* monoclinic HfO₂ in P2₁/c, #14, V_Hf–V_O complex, 3-fold Hf-coordinated O site, mean distance 2.08 Å, total magnetic moment 0 μB for q = 0 and 1 μB for q = -1, metastable configuration for q = 0: r2SCAN (remark: one charge is never the lowest (negative U); from an extrapolated curve; such values missed their lab check) E_rel (q = 0, from the q = -1 geometry) 2.60 eV, E_rel (q = -1, from the q = 0 geometry) 4.35 eV
* hexagonal GaN, As_N–V_N complex, total magnetic moment 0 μB for q = +1 and 1 μB for q = 0, metastable configuration at q = +1: HSE06 (remark: such values missed their lab check) E_rel (q = +1, from the q = 0 geometry) 0.76 eV, Huang–Rhys factor S for relaxation in charge state +1 from the geometry of charge state 0 28, ħΩ (charge +1, +1/0 configuration coordinate) 23 meV, E_rel (q = 0, from the q = +1 geometry) 0.73 eV, Huang–Rhys factor S for relaxation in charge state 0 from the geometry of charge state +1 26, ħΩ (charge 0, +1/0 configuration coordinate) 24 meV
* wurtzite AlN in P6₃mc, #186, Na_Al defect, spin-polarized, total moment 2 μB at charge state +2 and 3 μB at charge state +1: DD-r2SCAN (remark: the spin is unsure; may be a broken-symmetry spin state; such values missed their lab check) E_rel (q = +2, from the q = +1 geometry) 0.70 eV, Huang–Rhys factor S for relaxation in charge state +2 from the geometry of charge state +1 10, ħΩ (charge +2, +2/+1 configuration coordinate) 58 meV, E_rel (q = +1, from the q = +2 geometry) 0.55 eV, Huang–Rhys factor S for relaxation in charge state +1 from the geometry of charge state +2 8.1, ħΩ (charge +1, +2/+1 configuration coordinate) 56 meV
* 4H-SiC in P63mc, vacancy of Si next to interstitial H, on the hexagonal site of Si, net spin 2 μB at charge -1 and 1 μB at charge -2, in a metastable form at charge -2: HSE06 (remark: the spin is unsure; such values missed their lab check) E_rel (q = -1, from the q = -2 geometry) 0.34 eV, Huang–Rhys factor S for relaxation in charge state -1 from the geometry of charge state -2 5.7, ħΩ (charge -1, -1/-2 configuration coordinate) 52 meV, E_rel (q = -2, from the q = -1 geometry) 0.38 eV, Huang–Rhys factor S for relaxation in charge state -2 from the geometry of charge state -1 5.6, ħΩ (charge -2, -1/-2 configuration coordinate) 61 meV
* zinc-blende ZnSe in F4̄3m, #216, Sn_Zn defect, spin-polarized, total moment 0 μB at charge state +2 and 1 μB at charge state +1: r2SCAN (remark: such values missed their lab check) E_rel (q = +2, from the q = +1 geometry) 0.46 eV, Huang–Rhys factor S for relaxation in charge state +2 from the geometry of charge state +1 21, ħΩ (charge +2, +2/+1 configuration coordinate) 21 meV, E_rel (q = +1, from the q = +2 geometry) 0.50 eV, Huang–Rhys factor S for relaxation in charge state +1 from the geometry of charge state +2 24, ħΩ (charge +1, +2/+1 configuration coordinate) 20 meV
* wurtzite ZnO in P6₃mc, #186, Ir_Zn defect, spin-polarized, total moment 0 μB at charge state +3 and 1 μB at charge state +2: HSE06 (remark: such values missed their lab check) E_rel (q = +3, from the q = +2 geometry) 1.07 eV, Huang–Rhys factor S for relaxation in charge state +3 from the geometry of charge state +2 36, ħΩ (charge +3, +3/+2 configuration coordinate) 26 meV, E_rel (q = +2, from the q = +3 geometry) 1.21 eV, Huang–Rhys factor S for relaxation in charge state +2 from the geometry of charge state +3 39, ħΩ (charge +2, +3/+2 configuration coordinate) 28 meV
* MgO in Fm-3m, Ag on Mg's site, net spin 2 μB at charge +1 and 1 μB at charge 0: HSE06 (remark: such values missed their lab check) E_rel (q = +1, from the q = 0 geometry) 1.08 eV, Huang–Rhys factor S for relaxation in charge state +1 from the geometry of charge state 0 16, ħΩ (charge +1, +1/0 configuration coordinate) 58 meV, E_rel (q = 0, from the q = +1 geometry) 1.19 eV, Huang–Rhys factor S for relaxation in charge state 0 from the geometry of charge state +1 17, ħΩ (charge 0, +1/0 configuration coordinate) 61 meV
* Si-I, Sn_Si–Clᵢ complex, spin-polarized, total moment 0 μB at charge state +1 and 1 μB at charge state 0: HSE06 (remark: the pair isn't bound at some charges; depends on the cell's size; such values missed their lab check) E_rel (q = +1, from the q = 0 geometry) 0.09 eV, Huang–Rhys factor S for relaxation in charge state +1 from the geometry of charge state 0 3.7, ħΩ (charge +1, +1/0 configuration coordinate) 23 meV, ħΩ (charge 0, +1/0 configuration coordinate) 11 meV, photoluminescence linewidth at 0 K for recombination of a valence-band hole with the defect in charge state 0 0.14 eV
* C-type Y₂O₃, Ti_Y defect, at the Y site with 6 O neighbors (average distance 2.28 Å), spin moment 0 μB in the +1 charge state and 1 μB in the 0 charge state: HSE06 (remark: such values missed their lab check) E_rel (q = +1, from the q = 0 geometry) 1.25 eV, Huang–Rhys factor S for relaxation in charge state +1 from the geometry of charge state 0 20, ħΩ (charge +1, +1/0 configuration coordinate) 58 meV, E_rel (q = 0, from the q = +1 geometry) 1.26 eV, Huang–Rhys factor S for relaxation in charge state 0 from the geometry of charge state +1 22, ħΩ (charge 0, +1/0 configuration coordinate) 54 meV
* bixbyite In2O3 in Ia-3, Co on In's site, on the In site with 6 O neighbours at a mean 2.18 Å, net spin 4 μB at charge 0 and 3 μB at charge -1: HSE06 (remark: such values missed their lab check) E_rel (q = 0, from the q = -1 geometry) 0.86 eV, Huang–Rhys factor S for relaxation in charge state 0 from the geometry of charge state -1 16, ħΩ (charge 0, 0/-1 configuration coordinate) 50 meV, E_rel (q = -1, from the q = 0 geometry) 0.87 eV, Huang–Rhys factor S for relaxation in charge state -1 from the geometry of charge state 0 17, ħΩ (charge -1, 0/-1 configuration coordinate) 46 meV
* bromellite (BeO), F_O defect, spin-polarized, total moment 0 μB at charge state -1 and 1 μB at charge state -2: r2SCAN (remark: one charge is never the lowest (negative U); one charge would lose its carrier to a band; such values missed their lab check) E_rel (q = -1, from the q = -2 geometry) 1.89 eV, Huang–Rhys factor S for relaxation in charge state -1 from the geometry of charge state -2 25, ħΩ (charge -1, -1/-2 configuration coordinate) 68 meV, ħΩ (charge -2, -1/-2 configuration coordinate) 63 meV, photoluminescence linewidth at 0 K for recombination of a valence-band hole with the defect in charge state -2 0.85 eV
* HfZrO4 in Pc, Ti on Hf's site, net spin 2 μB at charge +2 and 1 μB at charge +1: DD-r2SCAN (remark: the same atoms are lower as another defect; from an extrapolated curve; such values missed their lab check) E_rel (q = +2, from the q = +1 geometry) 1.27 eV, Huang–Rhys factor S for relaxation in charge state +2 from the geometry of charge state +1 34
* alpha-quartz SiO₂, F_O–V_O complex, total magnetic moment 1 μB for q = 0 and 0 μB for q = -1, metastable configuration at q = -1: HISS (remark: such values missed their lab check) E_rel (q = 0, from the q = -1 geometry) 1.48 eV, Huang–Rhys factor S for relaxation in charge state 0 from the geometry of charge state -1 35, ħΩ (charge 0, 0/-1 configuration coordinate) 36 meV, E_rel (q = -1, from the q = 0 geometry) 1.47 eV, Huang–Rhys factor S for relaxation in charge state -1 from the geometry of charge state 0 33, ħΩ (charge -1, 0/-1 configuration coordinate) 38 meV
* beta-Si₃N₄ in P6₃/m, #176, Mg_Si–Si_N complex, at the N site with 3 Si neighbors (average distance 1.73 Å), spin moment 0 μB in the +1 charge state and 1 μB in the 0 charge state: HSE06 (remark: such values missed their lab check) E_rel (q = +1, from the q = 0 geometry) 0.96 eV, Huang–Rhys factor S for relaxation in charge state +1 from the geometry of charge state 0 22, ħΩ (charge +1, +1/0 configuration coordinate) 36 meV, E_rel (q = 0, from the q = +1 geometry) 0.99 eV, Huang–Rhys factor S for relaxation in charge state 0 from the geometry of charge state +1 23, ħΩ (charge 0, +1/0 configuration coordinate) 37 meV
* anatase TiO2 in I41/amd, Ge on Ti's site, net spin 1 μB at charge +1 and 0 μB at charge 0: HISS (remark: from an extrapolated curve; such values missed their lab check) E_rel (q = +1, from the q = 0 geometry) 1.55 eV, Huang–Rhys factor S for relaxation in charge state +1 from the geometry of charge state 0 34
* corundum (Al₂O₃), Si_Al defect, total magnetic moment 1 μB for q = 0 and 0 μB for q = -1, metastable configuration at q = 0: HISS (remark: it has rearranged away from the named sites; one charge is never the lowest (negative U); such values missed their lab check) E_rel (q = 0, from the q = -1 geometry) 2.11 eV, Huang–Rhys factor S for relaxation in charge state 0 from the geometry of charge state -1 33, ħΩ (charge 0, 0/-1 configuration coordinate) 59 meV, E_rel (q = -1, from the q = 0 geometry) 2.25 eV, Huang–Rhys factor S for relaxation in charge state -1 from the geometry of charge state 0 30, ħΩ (charge -1, 0/-1 configuration coordinate) 70 meV
* zinc-blende GeSi, Ca_Ge defect: DD-RSH-CAM (remark: not converged with the cell's size; a charge may not be stable; unreliable, as a larger cell changes the relaxation energy greatly) dFC (hole capture, initial charge state -2) 0.26 eV
* zinc-blende BP in F4̄3m, #216, Ptᵢ defect: HSE06 (remark: a lower state may be missing; unreliable, as a larger cell changes the relaxation energy greatly; this method missed its lab check on levels) Franck–Condon shift for electron capture at charge +1 0.39 eV, average phonon energy for electron capture in charge state +1 41 meV
* zinc-blende CdTe in F4̄3m, #216, As_Te defect, spin-polarized, total moment 1 μB at charge state 0 and 0 μB at charge state -1: DD-r2SCAN (remark: one charge is never the lowest (negative U); from an extrapolated curve; such values missed their lab check) E_rel (q = 0, from the q = -1 geometry) 0.12 eV, Huang–Rhys factor S for relaxation in charge state 0 from the geometry of charge state -1 14
* quartz-type GeO₂, F_O defect, total magnetic moment 1 μB for q = 0 and 0 μB for q = -1, metastable configuration at q = 0: DD-r2SCAN (remark: one charge is never the lowest (negative U); it has rearranged away from the named sites; such values missed their lab check) E_rel (q = 0, from the q = -1 geometry) 2.63 eV, E_rel (q = -1, from the q = 0 geometry) 2.53 eV
* hexagonal La₂O₃ in P3̄m1, #164, Ti_La defect, total magnetic moment 1 μB for q = 0 and 0 μB for q = -1, metastable configuration at q = 0: HISS (remark: the spin is unsure; a lower electronic state was found; such values missed their lab check) E_rel (q = 0, from the q = -1 geometry) 1.27 eV, E_rel (q = -1, from the q = 0 geometry) 1.66 eV
* InGaZnO4 in P2/m, interstitial O next to interstitial O, with its cations ordered, net spin 0 μB at charge +2 and 1 μB at charge +1, in a metastable form at charge +2: DD-r2SCAN (remark: a lower electronic state was found; one charge is never the lowest (negative U); the pair isn't bound at some charges; from an extrapolated curve; such values missed their lab check) E_rel (q = +1, from the q = +2 geometry) 4.14 eV
* cubic Sc₂O₃ in Ia3̄, #206, Al_Sc defect, 6-fold O-coordinated Sc site, mean distance 2.12 Å, total magnetic moment 1 μB for q = +1 and 0 μB for q = 0, metastable configuration for q = +1: HISS (remark: from an extrapolated curve; such values missed their lab check) E_rel (q = +1, from the q = 0 geometry) 1.39 eV, Huang–Rhys factor S for relaxation in charge state +1 from the geometry of charge state 0 28
* h-BN in P6₃/mmc, #194, Si_B defect, spin-polarized, total moment 0 μB at charge state +1 and 1 μB at charge state 0: HSE06 (remark: such values missed their lab check) E_rel (q = +1, from the q = 0 geometry) 1.87 eV